Q: What does PET-OMat-S (machine-learned potential) give for GaZn2Lu3 (space group P4/mmm, No. 123)?
A: The elastic constant C44 is 53.99 GPa, the Poisson's ratio (Hill average) is 0.285, the longitudinal speed of sound in a polycrystal is 3.389 km/s, the transverse speed of sound in a polycrystal is 1.859 km/s and the elastic Debye temperature is 222.6 K.

Q: What does PBEsol give for MoNbW8 (space group P-1, No. 2) (biaxially strained by -4.5% in the (001) plane)?
A: The density of states within about 0.2 eV of the Fermi level is 0.453 states/eV per atom, the energy relative to the unstrained cell is 118.1 meV/atom and the mean in-plane stress, positive in tension is -27.49 GPa.

Task: estimate the PBEsol result for FeVO3 (space group R3, No. 146).
Answer: density 5.418 g/cm³, mean distance to the nearest neighbour 1.905 Å, lattice constant a 4.892 Å and mean distance from the V site to its 6 nearest neighbours 1.955 Å

Task: estimate the r2SCAN result for BaP2 (space group I4_1/amd, No. 141).
Answer: volume 25.1 Å³ per atom

Task: estimate the r2SCAN result for In3BNSb3 (space group R3m).
Answer: lowest optical phonon at the zone centre (negative if imaginary) 27.74 cm⁻¹

Q: What does r2SCAN-L give for antimony sulfochloride (SbSCl) (space group C2/m, No. 12)?
A: The calculated band gap is 1.50 eV.

Task: estimate the r2SCAN+D3(BJ) result for Sb4S5 (space group P21) (at 1 GPa).
Answer: longest distance from Sb to its first shell of neighbours 2.509 Å and change in volume -6.855 %

Q: What does evGW@r2SCAN give for calcium zirconate (CaZrO3) (space group R-3c, No. 167)?
A: The calculated band gap is 6.33 eV.

Q: What does r2SCAN give for thortveitite-type scandium disilicate?
A: The shortest distance from Si to its first shell of neighbours is 1.610 Å and the longest distance from Si to its first shell of neighbours is 1.632 Å.

Task: estimate the r2SCAN result for Pb3CdSe2Te2 (space group R-3m).
Answer: formation energy -0.56 eV per atom

Q: What does EAM (force field) give for Ni2Cu2Al (space group I4/mmm) (remark: without LO-TO splitting)?
A: The highest zone-center phonon is 281 cm⁻¹.

Task: estimate the DSH result for MgGeS2 (space group P6_3mc, No. 186).
Answer: calculated band gap 2.27 eV

Task: estimate the optB86b-vdW result for CdB2SiO6 (space group R-3, No. 148).
Answer: volume 9.3 Å³ per atom

Q: What does PBEsol give for NiFeCo2Zr8 (space group P422, No. 89)?
A: The elastic constant C33 is 144.5 GPa, the elastic constant C44 is 25.69 GPa, the Poisson's ratio (Hill average) is 0.403, the longitudinal speed of sound in a polycrystal is 4.548 km/s, the transverse speed of sound in a polycrystal is 1.836 km/s and the elastic Debye temperature is 237.4 K.

Task: estimate the PBEsol result for Sr2BaO3 (space group P-3m1, No. 164).
Answer: bulk modulus 87 GPa

Q: What does LDA give for Pt3Ir5 (space group P4/mmm, No. 123)?
A: The volume is 14.2 Å³ per atom.